DFT results

r²SCAN gives Cd2O7PV in Cm a nearest-neighbour P–O distance of 1.53 angstrom, a nearest-neighbour V–O distance of 1.68 angstrom and a nearest-neighbour Cd–O distance of 2.20 angstrom.
r²SCAN gives CNbScSn in P-6m2 a nearest-neighbour Nb–C distance of 2.22 angstrom, a nearest-neighbour Sc–C distance of 2.26 angstrom, a nearest-neighbour Nb–Sn distance of 2.97 angstrom and a nearest-neighbour Sc–Sn distance of 3.11 angstrom.
r²SCAN gives Ge3Pt9Tb2 in C2/c a nearest-neighbour Pt–Ge distance of 2.46 angstrom and a nearest-neighbour Tb–Pt distance of 2.94 angstrom.
r²SCAN predicts that Y2Ni5Cu5 in Pmmm has a shortest Ni–Ni distance of 2.42 angstrom, a nearest-neighbour Ni–Cu distance of 2.43 angstrom and a nearest-neighbour Y–Ni distance of 2.80 angstrom.
r²SCAN predicts that Li4NiCuGa2 in P-4m2 has a nearest-neighbour Li–Ga distance of 2.51 angstrom, a nearest-neighbour Ni–Ga distance of 2.51 angstrom, a shortest Li–Li distance of 2.55 angstrom and a nearest-neighbour Li–Cu distance of 2.56 angstrom.
r²SCAN gives Zr2MnRu in Fm-3m a nearest-neighbour Zr–Mn distance of 2.85 angstrom and a nearest-neighbour Zr–Ru distance of 2.85 angstrom.
r²SCAN predicts that La2HgO4 in C2/m has a nearest-neighbour Hg–O distance of 1.98 angstrom and a nearest-neighbour La–O distance of 2.37 angstrom.
r2SCAN+rVV10 predicts that C13H13FN2O3 in P-1 has a nearest-neighbour H–N distance of 1.02 angstrom, a nearest-neighbour C–H distance of 1.08 angstrom, a nearest-neighbour C–N distance of 1.16 angstrom, a nearest-neighbour C–O distance of 1.23 angstrom, a nearest-neighbour C–F distance of 1.35 angstrom and a shortest C–C distance of 1.38 angstrom.
r²SCAN predicts that TiTa2Sn in P4/mmm has a shortest Ta–Ta distance of 2.83 angstrom and a nearest-neighbour Ti–Sn distance of 2.83 angstrom.
r2SCAN+rVV10 predicts that AsSiTe2Ti2 in P-4m2 has a nearest-neighbour Si–As distance of 2.54 angstrom, a nearest-neighbour Ti–Si distance of 2.65 angstrom and a nearest-neighbour Ti–Te distance of 2.87 angstrom.
r2SCAN+rVV10 predicts that C16H13N3O4S2 in P-1 has a nearest-neighbour C–H distance of 1.08 angstrom, a nearest-neighbour C–N distance of 1.30 angstrom, a shortest C–C distance of 1.38 angstrom and a nearest-neighbour O–S distance of 1.44 angstrom.
r2SCAN+U predicts that InUCl6 in R-3 has a nearest-neighbour U–Cl distance of 2.54 angstrom and a nearest-neighbour In–Cl distance of 3.15 angstrom.
r2SCAN+rVV10 predicts that C6H3ClN2O4 in P21/c has a nearest-neighbour C–H distance of 1.08 angstrom, a nearest-neighbour O–N distance of 1.22 angstrom, a shortest C–C distance of 1.38 angstrom and a nearest-neighbour C–Cl distance of 1.72 angstrom.
r²SCAN predicts that HfZrSn in P4/nmm has a shortest Hf–Hf distance of 2.93 angstrom and a nearest-neighbour Zr–Sn distance of 2.96 angstrom.
r²SCAN gives Cs3H8Tc in I-42m a nearest-neighbour Tc–H distance of 1.68 angstrom and a nearest-neighbour Cs–H distance of 2.95 angstrom.
r²SCAN gives C2SZr3 in P63/mmc a nearest-neighbour Zr–C distance of 2.27 angstrom and a nearest-neighbour Zr–S distance of 2.70 angstrom.
r2SCAN+rVV10 gives AgBi2Ca in P4/mmm a nearest-neighbour Ag–Bi distance of 3.30 angstrom and a nearest-neighbour Ca–Bi distance of 3.30 angstrom.
r²SCAN predicts that AgO6V2 in P-1 has a nearest-neighbour V–O distance of 1.66 angstrom and a nearest-neighbour Ag–O distance of 2.10 angstrom.
r²SCAN gives Au2Ga2MgY in P-3m1 a nearest-neighbour Au–Ga distance of 2.56 angstrom, a nearest-neighbour Mg–Au distance of 2.96 angstrom and a nearest-neighbour Y–Ga distance of 3.18 angstrom.
r²SCAN predicts that RuTa in Cmmm has a nearest-neighbour Ta–Ru distance of 2.70 angstrom.
r²SCAN gives Al9La2Rh3 in Cmcm a nearest-neighbour Rh–Al distance of 2.61 angstrom and a nearest-neighbour La–Al distance of 3.11 angstrom.
r²SCAN gives TmNbO4 in C2/c a nearest-neighbour Nb–O distance of 1.86 angstrom and a nearest-neighbour Tm–O distance of 2.27 angstrom.
r²SCAN gives As4HfNi2Pd2Ti2 in Pm a nearest-neighbour Ni–As distance of 2.36 angstrom, a nearest-neighbour Pd–As distance of 2.44 angstrom, a nearest-neighbour Ti–As distance of 2.49 angstrom and a nearest-neighbour Hf–As distance of 2.68 angstrom.
r²SCAN gives FeCo5Ge3 in P63/mcm a nearest-neighbour Co–Ge distance of 2.32 angstrom, a shortest Co–Co distance of 2.48 angstrom and a shortest Fe–Fe distance of 2.48 angstrom.